{"compound": "aqueous [WO2(C7H4O3)(OH)2]²⁻ ion", "system": "distorted octahedral, singlet, ligand bound by 1 carboxyl O and 1 phenolic O; ligand, in any protonation state: salicylate", "method": "ωB97M-V/SMD//B3LYP-D4 with no outer waters", "intrinsic atomic orbital (IAO) charge of the W atom [e]": 2.04, "intrinsic atomic orbital charge on the salicylate ligand [e]": -1.44, "mean q_IAO per OH ligand [e]": -0.51, "average net charge per oxo ligand from IAO population analysis [e]": -0.80, "IAO charge on the most positive H [e]": 0.391}
{"compound": "[WO(H2PO4)(OH)2(H2O)2]⁰(aq)", "system": "distorted octahedral, doublet, ligand bound by 1 phosphoryl O, protonated at phosphoryl O ×2; ligand, in any protonation state: phosphate", "method": "ωB97M-V/SMD//B3LYP-D4 with no outer waters", "intrinsic atomic orbital (IAO) charge of the W atom [e]": 1.92, "q_IAO(H2PO4 ligand) [e]": -0.72, "mean IAO partial charge on the H₂O ligands [e]": 0.16, "mean q_IAO per OH ligand [e]": -0.43, "IAO atomic charge of the oxido ligand [e]": -0.66, "IAO charge on the most positive H [e]": 0.450}